Simulation summary

orthorhombic Pt2Ta (space group Cmcm, #63) by DFT (r2SCAN) => 5d orbital population per Ta atom (occupied states) 3.8, mean energy of the filled tantalum 5d states measured from the Fermi level -3.57 eV, 5d orbital population per Pt atom (occupied states) 8.9, mean energy of the filled platinum 5d states measured from the Fermi level -3.88 eV
rhombohedral Ag3S8TeY3 (space group R-3m, #166) by DFT (r2SCAN) => 4d orbital population per Ag atom (occupied states) 9.9, normalized first moment of the occupied Ag 4d projected density of states about the VBM -2.78 eV, 4d orbital population per Y atom (occupied states) 1.7, 5s orbital population per Te atom (occupied states) 2.0, normalized first moment of the occupied Te 5s projected density of states about the VBM -11.20 eV, 5p orbital population per Te atom (occupied states) 2.9
monoclinic BaO6RuSr2 (space group P2_1/c, #14) by DFT (r2SCAN) => 5p orbital population per Ba atom (occupied states) 5.8, mean energy of the filled barium 5p states measured from the Fermi level -11.25 eV, 4d orbital population per Ru atom (occupied states) 5.4, mean energy of the filled ruthenium 4d states measured from the Fermi level -4.70 eV, 2p orbital population per O atom (occupied states) 5.1, mean energy of the filled oxygen 2p states measured from the Fermi level -2.36 eV
tetragonal Cu4InLa2Sn3 (space group P-4m2, #115) by DFT (r2SCAN) => 5d orbital population per La atom (occupied states) 2.2, mean energy of the filled lanthanum 5d states measured from the Fermi level -2.18 eV, 4f orbital population per La atom (occupied states) 0.2, mean energy of the filled lanthanum 4f states measured from the Fermi level -1.61 eV, 3d orbital population per Cu atom (occupied states) 9.7, mean energy of the filled copper 3d states measured from the Fermi level -3.24 eV
SbOF (space group P21/c) by r²SCAN+rVV10 => 5s orbital population per Sb atom (occupied states) 1.6, normalized first moment of the occupied Sb 5s projected density of states about the VBM -5.94 eV, 5p orbital population per Sb atom (occupied states) 1.4, normalized first moment of the occupied Sb 5p projected density of states about the VBM -3.84 eV, 2p orbital population per O atom (occupied states) 5.0, normalized first moment of the occupied O 2p projected density of states about the VBM -3.50 eV
orthorhombic CuIrRhS4 (space group Imma, #74) by DFT (r2SCAN) => 3d orbital population per Cu atom (occupied states) 9.6, mean energy of the filled copper 3d states measured from the Fermi level -2.36 eV, 4d orbital population per Rh atom (occupied states) 7.8, mean energy of the filled rhodium 4d states measured from the Fermi level -2.77 eV, 5d orbital population per Ir atom (occupied states) 7.5, mean energy of the filled iridium 5d states measured from the Fermi level -3.06 eV
monoclinic CeCl6Tl2 (space group P2_1/c, #14) by r²SCAN+rVV10 => 3p orbital population per Cl atom (occupied states) 5.3, normalized first moment of the occupied Cl 3p projected density of states about the VBM -1.54 eV
Fr4US5 (space group I4) by r²SCAN+rVV10 => 6d orbital population per U atom (occupied states) 2.9, 5f orbital population per U atom (occupied states) 2.7, normalized first moment of the occupied U 5f projected density of states about the VBM -1.02 eV, 3p orbital population per S atom (occupied states) 4.7, normalized first moment of the occupied S 3p projected density of states about the VBM -1.33 eV